DFT results

| formula | space group | system | measured | theory | remark | result |
|---|---|---|---|---|---|---|
| Fe6Co2PtNi | P4mm | - | - | optB86b-vdW | - | formation energy -0.02 eV per atom |
| orthorhombic PtSi | #62 | - | - | r²SCAN | - | elastic Debye temperature 336.1 K |
| orthorhombic Sc2NiPtPd2ZnCd | #24 | - | - | PBEsol | - | density of states within about 0.4 eV of the Fermi level 0.463 states/eV per atom; energy of mixing from Sc2Pt2Pd2ZnCd and Sc2Ni2Pd2ZnCd in the P-4m2 structure 4.261 meV/atom |
| orthorhombic tantalum germanide (Ta2Ge) | #62 | (100) slab, 6.8 Å thin film | bulk Ta2Ge (phase not stated): band gap = 0 eV (a metal, no gap) | HSE06 | - | computed band gap 0.00 eV |
| intermetallic Ca2Mg4Zn | - | (0001) surface slab, ≈15-Å-thick layer, indices in the ordered crystal's lattice basis | - | PBEsol | - | lattice constant a 5.209 Å; mean distance to the nearest neighbour 2.951 Å; height between the outermost atoms 12.85 Å |
| BaGaSnSb3 | P21/m | (010) surface, 9.0 Å film | - | r²SCAN | doubtful: it includes the strain energy of another functional's geometry | surface energy 0.37 J/m² |
| orthorhombic Ag5Se2S(100) | #44 | 4.4 Å thin film | - | HSE06 | doubtful: the cells may differ in a second way, such as a distortion that only some of them made, so their differences needn't come from the stated change | work function 5.62 eV |
| tetragonal Mg2AgGeTe4 | #121 | neutral Ge monovacancy, 32-atom host supercell, chemical potentials taken from the elemental phases | - | PET-MAD-S 1.6 (machine-learned potential) | - | formation energy 0.27 eV |
| Tl2Cu2SnSe4 | Fmm2 | (110) surface, 8.0 Å film | - | HSE06 | - | electron affinity 4.25 eV |
| hexagonal intermetallic Au2Bi3(0001) | #194 | 13.3 Å thin film | - | PBEsol | - | work function 4.18 eV |
| tetragonal intermetallic BaCaPb | #129 | - | - | SevenNet-0 (machine-learned potential) | doubtful: it relaxed to a cell whose proportions differ from the given one's by over 8%; without LO-TO splitting | highest zone-center phonon frequency 148 cm⁻¹ |
| rhombohedral Cs4BeAsP | #160 | - | - | PBEsol | - | mean electronic relative permittivity 5.203; long-wavelength refractive index (mean over directions) 2.281 |